{"compound": "OH⁻ attack on a Ti(OH)₂F-OTi(OH)₃ cluster representing TiO₂ with Ti–O bond rupture in aqueous medium", "system": "microsolvated by 3 additional H2O, c(etchant) = 1 mol/L, bond hydrolysis", "method": "ωB97M-V/SMD//B3LYP-D4", "remark": "this method missed its lab check; the change with temperature is unreliable; the metal has fewer neighbors than in many solids, so may react far more easily than its film; the metal may hold too few waters; ωB97M-V's barriers on metals are below measured ones; forms with a further bridge, which can be much lower, were left out", "activation free energy at 80 °C (largest rise from the reactants or any earlier minimum) [kJ/mol]": 36.8, "base-10 logarithm of the per-bond Eyring rate in s⁻¹ at 80 °C and an etchant concentration of 1 mol L⁻¹": 7.4}
{"compound": "entrance-channel complex of the gas-phase CrO₂Cl₂ + CH₃ → CrO₂Cl + CH₃Cl abstraction", "system": "doublet state", "method": "PW6B95-D3(BJ)//ωB97X-D3(BJ)", "remark": "not checked against measurements", "enthalpy relative to the separated reactants at 298 K [kJ/mol]": -0.4}
{"compound": "β-Si₃N₄(0001) slab capped with 6.0 NH₂/nm² and 6.0 NH/nm²", "system": "etch step (*N)2(*NH)Si(OH) + H2O(g) + NH3(g) → (*N)(*NH)Si(OH)2 + *NH + NH3(g) (H2O breaking the Si-N back bond (to *N), with NH3 as the proton's relay), 1.50 nm² slab model", "method": "transition-state theory on RPBE//r2SCAN+rVV10", "remark": "r2SCAN+rVV10 missed its lab check on barriers; this method's largest rise lies between other states", "log₁₀ of the surface reaction rate constant k (s⁻¹) from the adsorbed state at 25 °C": -32.7, "log₁₀ of the surface reaction rate constant k (s⁻¹) from the adsorbed state at 250 °C": -13.7}
{"compound": "COOH* on Ir(111) at an acac precoverage of 1.9 nm⁻²", "system": "1.61 nm² cell, acac: acetylacetonate", "method": "rev-vdW-DF2", "remark": "this method missed its lab check on clean surfaces; the clean surface's cell may differ in width", "coverage-induced change in adsorption energy from the clean surface (positive if weaker) [eV]": -0.22}
{"compound": "a-GaZnO (Ga:Zn = 5:1)", "system": "O atom (bonded to 2 Ga and 1 Zn; 2.80 Å from the defect) at interstitial H (charge +1; as a hydroxyl; nearest metals Ga at 2.4 Å, Ga at 2.4 Å, Ga at 2.8 Å, Ga at 3.0 Å and Ga at 3.1 Å)", "method": "r2SCAN", "remark": "such values missed their lab check; a learned potential made the glass", "¹⁷O QCC (C_Q) [MHz]": 6.13, "quadrupole asymmetry parameter η": 0.13}
{"compound": "zircon-type HfO₄Si", "system": "lanthanum–aluminum defect pair (La_Hf–Al_Si), charge -1, spin 1/2, about C1 symmetry, nucleus: La with 8 O at 2.30 to 2.48 Å, part of the defect, 4.8 Å from the atom with the most spin", "method": "HSE06", "remark": "the isotropic part lacks core polarization", "¹³⁹La Fermi contact hyperfine coupling [MHz]": 28.1, "anisotropic ¹³⁹La hyperfine coupling constant b (A∥ = a + 2b) [MHz]": 11.8}
{"compound": "BN", "space_group": "F-43m", "system": "C on N's site next to interstitial H, charge -1, spin 1/2, about Cs symmetry, nucleus: N with 4 B at 1.55 to 1.57 Å, 2.54 Å from the atom with the most spin", "method": "HSE06", "remark": "this charge is never the stable one", "¹⁴N isotropic hyperfine coupling constant [MHz]": 9.31, "axial part b of the ¹⁴N hyperfine interaction (A∥ = a_iso + 2b) [MHz]": 0.60, "CQ(¹⁴N) [MHz]": -0.14, "η": 0.44, "Voronoi atomic spin population ρ [electrons]": 0.016, "PAW-sphere s spin population of the atom [electrons]": 0.003}
{"compound": "bare monoclinic HfO2(-111)", "system": "C atom (bonded to 3 H and N; one of 2 alike) of intact adsorbed HNMe2, coverage 0.76 per nm²", "method": "r2SCAN ΔSCF on r2SCAN+rVV10 geometries", "remark": "its lab check passed, but had no case like this", "C 1s binding energy (referenced to the vacuum level of the adsorbate-free surface, calibrated to one measured line) [eV]": 291.32}
{"compound": "BP (F-43m) with Se on 3.12% of the P sites (1.3×10²¹ cm⁻³)", "system": "periodic array of neutral dopants, at the undoped r2SCAN lattice, no spin-orbit coupling", "method": "HSE06 on r2SCAN geometries", "remark": "this method missed its lab check", "calculated band gap change of the undoped host at the same electron concentration in a jellium background [eV]": -0.033, "optical mass m_opt with the donors replaced by host atoms and jellium at the same free-electron count [m_e]": 0.407, "Drude plasma frequency of the pristine host with the same electron concentration and a uniform compensating background [eV]": 2.13}
{"compound": "amorphous In-Ga-Zn-O (In:Ga:Zn = 4:1:1)", "system": "O atom (bonded to 3 In and 1 Zn; 3.64 Å from the defect) at an O vacancy (charge +2; the missing O was bonded to 4 In; nearest metals In at 2.2 Å, In at 2.5 Å, In at 2.5 Å, In at 2.6 Å and In at 3.1 Å)", "method": "r2SCAN", "remark": "such values missed their lab check; a learned potential made the glass", "¹⁷O QCC (C_Q) [MHz]": -2.58, "quadrupole asymmetry parameter η": 0.86}
{"compound": "reaction AlH(CH₃)* → AlH* + CH₃* on Al/Cu-terminated θ-CuAl₂(101)", "method": "harmonic transition-state theory on RPBE//rev-vdW-DF2", "log₁₀ of the forward rate constant kf (s⁻¹) at 200 °C": 2.6, "log₁₀ of the forward rate constant kf (s⁻¹) at 300 °C": 4.3, "log₁₀ of the forward rate constant kf (s⁻¹) at 400 °C": 5.5, "log10 kb (s⁻¹ per site, unit coverages) at 300 °C": 6.3}
{"compound": "a-Al₂O₃/a-InGa₃Zn₂O₈ stack", "system": "In atom (bonded to 6 O at 2.07 to 2.43 Å; bonded to the added O; 5.6 Å into the amorphous InGa3Zn2O8 from the other interface) at interstitial O (charge 0; 6.4 Å into the amorphous InGa3Zn2O8 from the interface) in a stack", "method": "PBEsol ΔSCF on HSE06 geometries", "remark": "atoms' shifts narrowly missed their lab check; one small model of the interface; includes a wider rearrangement of the stack; atoms move off their sites", "core-level shift (CLS) of In 3d from its mean binding energy inside the pristine (defect-free) amorphous InGa₃Zn₂O₈ [eV]": 0.20, "initial-state contribution to the In 3d core-level shift relative to the mean line position inside defect-free amorphous InGa₃Zn₂O₈ [eV]": 0.18, "In 3d CLS, screening part (ref. mean line inside defect-free a-InGa₃Zn₂O₈) [eV]": 0.02}
{"compound": "calcium- and hafnium-codoped wurtzite AlN, with 8.33% and 8.33% of cation sites occupied, respectively", "system": "(0001) film, equibiaxial strain +2%, one SQS realization (Al₄₀Ca₄Hf₄N₄₈), lowest unconstrained path found for polarization switching in 48 f.u.", "method": "r2SCAN+rVV10", "volume per cation at the transition state [Å^3]": 23.03, "c/a ratio at the transition state": 1.525, "calculated bandgap (at the transition state) [eV]": 3.00}
{"compound": "α-quartz GeO₂", "space_group": "P3₁21", "system": "silicon–silicon defect pair (Si_Ge–Si_Ge), charge 0, C1 symmetry, local vibrational mode: the 15th highest of 16, in a phonon gap", "method": "r2SCAN", "remark": "its lab check passed, but had no case like this", "harmonic isotope shift for ²⁸Si → ³⁰Si at both Si atoms of the defect [cm-1]": -1.9}
{"compound": "MnCl₂(101̄4)", "system": "reaction Mn* + 2 Cl* + 2 PEt3(g) → Mn vacancy + MnCl2(PEt3)2(g) at a top Mn atom (originally bonded to 5 Cl), A = 1.58 nm² per surface cell", "method": "RPBE//r2SCAN+rVV10", "remark": "not checked against measurements", "overall reaction energy per removed atom [eV]": -0.38}
{"compound": "bare C54-TiSi2(001)", "system": "Cl atom (bonded to Mo, and to Ti of the surface; one of 3 alike) of intact adsorbed MoOCl4, coverage 0.64 per nm²", "method": "PBEsol ΔSCF on r2SCAN+rVV10 geometries", "remark": "not checked against measurements; the thin slab distorts; the surface is metastable, as it has a lower form; partly dissociated, with a bond stretched by over 18%; at best metastable, as a reacted form is lower", "BE(Cl 2p3/2) + Φ(adsorbate-free surface) − BE(Cl 2p3/2, Cl bonded to Mo in MoOCl₄ gas) [eV]": -3.35}